Au₂BaPt₃ (P6/mmm, no. 191), neutral Pt vacancy (V(Pt)) by r2SCAN with the RPA's correction → energy of a vacancy of Pt with the RPA's correction 1.40 eV
PtRh (R-3m, no. 166), neutral Pt vacancy (V(Pt)) by r2SCAN with the RPA's correction → energy of a vacancy of Pt with the RPA's correction 1.34 eV
NiAs-type PtSb (P63/mmc), neutral Pt vacancy by r2SCAN with the RPA's correction → energy of a vacancy of Pt with the RPA's correction 0.80 eV
Pt5AgSi (P4/mmm), neutral Pt vacancy by r2SCAN with the RPA's correction → energy of a vacancy of Pt with the RPA's correction 0.86 eV
WPt2 (Immm), neutral Pt vacancy by r2SCAN with the RPA's correction → energy of a vacancy of Pt with the RPA's correction 2.77 eV
Cu3Au-type Pt₃Sc, neutral Pt vacancy (V(Pt)) by r2SCAN with the RPA's correction → energy of a vacancy of Pt with the RPA's correction 2.34 eV
Pt7Ge (Fm-3m), neutral Pt vacancy by the RPA on a vacancy (on r2SCAN's orbitals, as a correction to PBEsol) → energy of a vacancy of Pt with the RPA's correction 0.74 eV
Ga₂NdPt₃ (P6/mmm, no. 191), neutral Pt vacancy (V(Pt)) by r2SCAN with the RPA's correction → energy of a vacancy of Pt with the RPA's correction 2.04 eV